Simulation summary

| formula | symmetry | method | result |
|---|---|---|---|
| Rb2AgAuCl6 | I4/mmm, tetragonal | r2SCAN+rVV10 | number of 3p electrons per chlorine atom in filled states 5.5; DOS-weighted average of E − E_VBM over occupied Cl 3p states -2.87 eV |
| Sc2MgHf2 | R-3m, rhombohedral | r2SCAN meta-GGA | number of 3d electrons per scandium atom in filled states 1.9; mean energy of the filled scandium 3d states measured from the Fermi level -1.02 eV; number of 5d electrons per hafnium atom in filled states 3.1; mean energy of the filled hafnium 5d states measured from the Fermi level -1.48 eV |
| Li3Al3(PO4)3(OH)2F | P1, triclinic | r2SCAN meta-GGA | number of 3p electrons per aluminum atom in filled states 0.7; DOS-weighted average of E − E_VBM over occupied Al 3p states -5.17 eV; number of 1s electrons per hydrogen atom in filled states 0.3; DOS-weighted average of E − E_VBM over occupied H 1s states -5.76 eV; number of 3p electrons per phosphorus atom in filled states 1.1; DOS-weighted average of E − E_VBM over occupied P 3p states -5.25 eV |
| Li4RaB2N4 | C2/c, monoclinic | r2SCAN meta-GGA | number of 2p electrons per boron atom in filled states 1.6; DOS-weighted average of E − E_VBM over occupied B 2p states -3.23 eV; number of 2p electrons per nitrogen atom in filled states 4.5; DOS-weighted average of E − E_VBM over occupied N 2p states -2.40 eV |